First-principles data

compound  symmetry  system  theory  theoretical widest band gap in the vicinity of the Fermi level [eV]  theoretical gap between the highest occupied and lowest unoccupied levels [eV]
CaC2-type strontium dicarbide  -  -  r²SCAN+rVV10  1.908  1.908
ordered ZrGe0.5Si0.5O4  I-4, #82  hafnium-on-zirconium substitution (site 1 of 2), sublattice concentration 1/4  PBE0@PBE  6.848  6.848